1. gas-phase reaction TiCl3(hmds) → TiCl3 + hmds, hmds: bis(trimethylsilyl)amido: a collision-limit estimate on ωB97M(2)//PBE0-D3(BJ) (remark: not checked against measurements) log10 of an upper bound on the high-pressure rate constant in s⁻¹ (200 °C) -21.0, log10 of an upper bound on the high-pressure rate constant in s⁻¹ (300 °C) -13.7, log10 of an upper bound on the high-pressure rate constant in s⁻¹ (400 °C) -8.6
2. gas-phase dissociative electron attachment e⁻ + RuCpH(CO)2 → RuH(CO)2 + Cp⁻: ωB97M-V//ωB97X-D3(BJ) (remark: not checked against measurements) thermochemical threshold energy at 0 K 2.74 eV
3. amorphous AlN, one He atom, at one cell's lowest site, centred 2.47 Å from the nearest atom of the undisturbed glass, closest contact He to Al 2.49 Å, at rest: r2SCAN+rVV10 (remark: a learned potential made the glass) Bader charge of He -0.05 e, largest displacement of an atom of the glass 0.03 Å, strain energy of the glass 0.01 eV
4. rutile cell of 8 TiO2 formula units in which tin replaces 5 of the titanium atoms, 1 SQS, σij = 0, SG Imm2, ideal rutile axes, a ≤ b: DFT (PBEsol) (remark: not checked against measurements; undoped rutile TiO2 comes out much too soft; includes local shifts around the defects) mean polar displacement of Ti along a 0.079 Å, mean polar displacement of Ti along b 0.079 Å, mean polar displacement of Ti along c 0.000 Å, ionic polarization from formal charges 7.7 μC/cm²